Computed values

When a neutral nitrogen interstitial defect (N(i)) in Ge2 Hf2 Ti1 (P4/mbm) (30-atom cell, from the pure elements) is calculated with DFT (PBEsol), the defect formation energy is -3.3 eV.
When a neutral platinum antisite on the yttrium site (Pt(Y)) in Pt5 Rh1 Y2 (Pbam) (32-atom cell, from the pure elements) is calculated with BLYP (remark: doubtful: it includes the strain energy of another functional's geometry), the defect formation energy is 3.7 eV.
When a neutral Al vacancy in Zr4GaAl (P4/mcc) (24-atom cell, from the pure elements) is calculated with HSE06 hybrid DFT (remark: doubtful: it includes the strain energy of another functional's geometry), the defect formation energy is 2.4 eV.
We ran r2SCAN meta-GGA on a neutral hydrogen interstitial defect (H(i)) in Cl2 Fe2 O4 Sr3 (I4/mmm) (33-atom cell, from the pure elements) and found that its defect formation energy is 1.1 eV.
When a neutral barium vacancy defect (Vac(Ba)) in Ba1 P1 Sb2 (C2/m) (32-atom cell, from the pure elements) is calculated with optB88-vdW (remark: doubtful: it includes the strain energy of another functional's geometry), the defect formation energy is 4.0 eV.
When a neutral barium vacancy defect (Vac(Ba)) in Ba1 O4 Si1 Sr1 (P2_1/m) (28-atom cell, from the pure elements) is calculated with DFT-LDA (remark: doubtful: it includes the strain energy of another functional's geometry), the defect formation energy is 9.9 eV.
When a neutral O vacancy (site 2 of 2) in MgGa2HfO6 (R3) (40-atom cell, from the pure elements) is calculated with DFT (PBEsol), the defect formation energy is 4.9 eV.
When a neutral platinum vacancy defect (Vac(Pt)) (site 1 of 3) in Ga1 Pt4 Sr2 Zn3 (P-4m2) (30-atom cell, from the pure elements) is calculated with r²SCAN+SOC (remark: doubtful: it includes the strain energy of another functional's geometry), the defect formation energy is 1.5 eV.